MoReSe6Ti [#156]
functional: LAK
remark: doubtful
spin polarization near the Fermi level: 64.74 %

Br4Cl2IrRb2 [#139]
functional: PBEsol
remark: doubtful: the smearing may have much effect on the result
spin polarization near the Fermi level: -47.56 %
maximum atom-resolved spin moment: 0.513 μB

Co6W [#139]
functional: PBEsol
spin polarization near the Fermi level: -55.22 %
maximum atom-resolved spin moment: 1.635 μB

CaLa2O6Rh [#148], -0.75% biaxial strain in the (0001) plane
functional: OFR2
spin polarization near the Fermi level: -92.23 %
maximum atom-resolved spin moment: 0.606 μB

Y3TiCo8 [R3m]
functional: PBEsol
spin polarization near the Fermi level: -39.46 %
maximum atom-resolved spin moment: 0.943 μB

Co3Ni4RuSi4 [#8]
functional: PBEsol
spin polarization near the Fermi level: -7.23 %
maximum atom-resolved spin moment: 0.240 μB
energy per atom referenced to the Pm atomic arrangement: 2.639 meV/atom

AsCrOSi [#59], spins parallel
functional: r²SCAN
spin polarization near the Fermi level: 24.31 %
maximum atom-resolved spin moment: 3.366 μB

HfMoO6Sr2 [#225], on the lattice of Ba2HfMoO6
functional: PBEsol
spin polarization near the Fermi level: 45.57 %
maximum atom-resolved spin moment: 0.933 μB